Computed values

CH2CHCHCHCHCH ring adsorbed on Ru(0001) by rev-vdW-DF2 → net Bader charge of the adsorbate -0.36 e, ΔWF on adsorption, 1.02 nm² per adsorbate -0.93 eV, ω_max of the adsorbate (harmonic) 3058 cm^-1
adsorbed CH3O on Mo(110) with preadsorbed Br at 6.2 atoms/nm², cell cross-section 1.12 nm^2 by rev-vdW-DF2 → net Bader charge of the adsorbate -0.60 e, change in surface work function after adsorption -0.23 eV, ω_max of the adsorbate (harmonic) 3017 cm^-1